Ba<sub>2</sub>YAg<sub>5</sub>S<sub>6</sub> (C2/m), +1% biaxial strain in the (010) plane, other dimensions held
functional: PBEsol
minimum optical phonon frequency ω<sub>min</sub> at the Γ point (imaginary modes negative): 35.75 cm⁻¹
mean electronic dielectric constant ε<sub>∞</sub>: 7.651
n<sub>avg</sub> (long-wavelength limit, mean over directions): 2.766